Computed values

BaCdO<sub>8</sub>S<sub>2</sub> in C2/m, monoclinic by r2SCAN => field gradient Vzz (Ba) -15.9 ×10²¹ V/m², field gradient's asymmetry (Ba) 0.36, quadrupole coupling size (Ba) 90.9 MHz, highest NQR line (Ba) 46.4 MHz, field gradient Vzz (Cd) -4.62 ×10²¹ V/m², field gradient's asymmetry (Cd) 0.21
ScHf2AgN in P4/mmm by r2SCAN => field gradient Vzz (Sc) -5.43 ×10²¹ V/m², field gradient's asymmetry (Sc) 0.00, quadrupole coupling size (Sc) 28.9 MHz, highest NQR line (Sc) 6.19 MHz, field gradient Vzz (Hf) -35.1 ×10²¹ V/m², field gradient's asymmetry (Hf) 0.29
BaCuMnSe<sub>3</sub> in Cmcm, orthorhombic by r2SCAN => field gradient Vzz (Ba) 3.98 ×10²¹ V/m², field gradient's asymmetry (Ba) 0.20, quadrupole coupling size (Ba) 22.7 MHz, highest NQR line (Ba) 11.4 MHz, field gradient Vzz (Cu) -1.40 ×10²¹ V/m², field gradient's asymmetry (Cu) 0.39
CuSScSe<sub>2</sub>Sn in Cmcm, orthorhombic by r2SCAN => field gradient Vzz (S) -5.15 ×10²¹ V/m², field gradient's asymmetry (S) 0.41, quadrupole coupling size (S) 8.64 MHz, highest NQR line (S) 4.44 MHz
Au<sub>4</sub>NiZn<sub>2</sub> in I4/mmm, tetragonal by r2SCAN => field gradient Vzz (Ni) -0.74 ×10²¹ V/m², field gradient's asymmetry (Ni) 0.00, quadrupole coupling size (Ni) 2.92 MHz, highest NQR line (Ni) 1.46 MHz, field gradient Vzz (Zn) 4.34 ×10²¹ V/m², field gradient's asymmetry (Zn) 0.42
K<sub>3</sub>O<sub>9</sub>PaTa<sub>2</sub> in P-3m1, trigonal by r2SCAN => field gradient Vzz (Pa) -11.2 ×10²¹ V/m², field gradient's asymmetry (Pa) 0.00, field gradient Vzz (Ta) 1.69 ×10²¹ V/m², field gradient's asymmetry (Ta) 0.00, quadrupole coupling size (Ta) 130 MHz, highest NQR line (Ta) 27.8 MHz
CNNaO in R3m, rhombohedral by r2SCAN => field gradient Vzz (O) 11.6 ×10²¹ V/m², field gradient's asymmetry (O) 0.00, quadrupole coupling size (O) 7.15 MHz, highest NQR line (O) 2.15 MHz, field gradient Vzz (N) -0.99 ×10²¹ V/m², field gradient's asymmetry (N) 0.00
La<sub>4</sub>Ni<sub>3</sub>RuSi<sub>4</sub> in P-4m2, tetragonal by r2SCAN => field gradient Vzz (Ru) -7.56 ×10²¹ V/m², field gradient's asymmetry (Ru) 0.00, quadrupole coupling size (Ru) 84.1 MHz, highest NQR line (Ru) 25.2 MHz